DFT results

compound & symmetry & case & functional & remark & axial ⁹¹Zr hyperfine coupling b (A∥ = a + 2b) [MHz] \\
\hline
m-zirconia & - & O_{i}, charge +1, spin 1/2, about C1 symmetry, nucleus: Zr with 7 O at 2.07 to 2.27 Å, 3.25 Å from the atom with the most spin & PBEsol on HSE06 geometries & this charge is never the stable one; the isotropic part lacks core polarization & -0.56 \\
HfZrO4 (HZO) & Pc & Al_{Zr}, polar orthorhombic phase, Hf and Zr in alternate (001) planes, charge 0, spin 1/2, about C1 symmetry, nucleus: Zr with 7 O at 2.03 to 2.31 Å, 4.79 Å from the atom with the most spin & DD-PBE0 on HSE06 geometries & a lower, rearranged state exists; the isotropic part lacks core polarization & -0.68 \\